r2SCAN-D4//ωB97X-D3(BJ) run on gas-phase ion-pair formation e⁻ + ZnEt(NH2) → ZnEt⁺ + NH2⁻ + e⁻ (remark: not checked against measurements) finished: thermochemical threshold Eth(0 K) = 9.94 eV
B2GP-PLYP-D3(BJ)//ωB97X-D3(BJ) run on the gas-phase ion-pair formation e⁻ + CHF2OCH3 → CHF2OCH2⁺ + H⁻ + e⁻, parent molecule: difluoromethyl methyl ether (remark: not checked against measurements) finished: thermochemical threshold Eth(0 K) = 11.39 eV
r2SCAN-D4//ωB97X-D3(BJ) run on the gas-phase ion-pair formation e⁻ + EtCOOH → C2H5⁺ + HOCO⁻ + e⁻, parent molecule: propionic acid (remark: not checked against measurements) finished: thermochemical threshold Eth(0 K) = 10.71 eV
CCSD(T)//ωB97X-D3(BJ) run on the gas-phase dissociative electron attachment e⁻ + BCl2(OEt) → BCl(OEt)⁻ (as loosely held pieces) + Cl (remark: not checked against measurements) finished: thermochemical threshold Eth(0 K) = 3.91 eV
ωB97M-V//ωB97X-D3(BJ) run on Al(SiCl₃)Cl⁺ formation from gas-phase Al(SiCl₃)Cl₂ (e⁻ + Al(SiCl₃)Cl₂ → Al(SiCl₃)Cl⁺ + Cl + 2e⁻) (remark: not checked against measurements) finished: thermochemical threshold Eth(0 K) = 12.05 eV
ωB97M-V//ωB97X-D3(BJ) run on reaction TeH(SH)(g) + e⁻ → TeH(g) + SH⁺(g) + 2e⁻ (remark: not checked against measurements) finished: thermochemical threshold Eth(0 K) = 12.47 eV
B2GP-PLYP-D3(BJ)//ωB97X-D3(BJ) run on gas-phase dissociative ionization e⁻ + i-C3F7I → CF3CFICF2 + F⁺ + 2 e⁻, parent molecule: heptafluoro-2-iodopropane (remark: this method's mean absolute error is over its lab check's limit) finished: thermochemical threshold Eth(0 K) = 22.41 eV
CCSD(T)//ωB97X-D3(BJ) run on gas-phase dissociative electron attachment e⁻ + AlCl(NEtMe) → AlCl + NEtMe⁻ (remark: not checked against measurements) finished: thermochemical threshold Eth(0 K) = 1.27 eV
r2SCAN-D4//ωB97X-D3(BJ) run on the gas-phase dissociative ionization e⁻ + SiH2(OSiMe3) → SiH(OSiMe3)⁺ + H + 2 e⁻ (remark: not checked against measurements) finished: thermochemical threshold Eth(0 K) = 10.36 eV
r2SCAN-D4//ωB97X-D3(BJ) run on the gas-phase dissociative ionization e⁻ + TaI → Ta⁺ + I + 2 e⁻ (remark: not checked against measurements; includes a large, rough spin-orbit shift; a ground state's spin is unsure; an atom's spin-orbit lowering may be too small) finished: thermochemical threshold Eth(0 K) = 10.20 eV
B2GP-PLYP-D3(BJ)//ωB97X-D3(BJ) run on gas-phase ion-pair formation e⁻ + Co(CO)(NO)(CNMe) → Co(NO)(CNMe)⁻ + CO⁺ + e⁻, CNMe: methyl isocyanide (remark: not checked against measurements) finished: thermochemical threshold Eth(0 K) = 14.53 eV
ωB97M-V//ωB97X-D3(BJ) run on gas-phase dissociative ionization e⁻ + SiF3(SMe) → SiF2(SMe) + F⁺ + 2 e⁻ (remark: not checked against measurements) finished: thermochemical threshold Eth(0 K) = 24.31 eV